Within PBE0, GaInAs2 (space group P3m1) is found to have a calculated band gap of 1.47 eV. In experiments on Ga0.5In0.5As (alloy), the band gap is 0.8 eV (polycrystal, 100 K, direct, n = 5e16 to 2.5e18 cm-3, photoconductivity).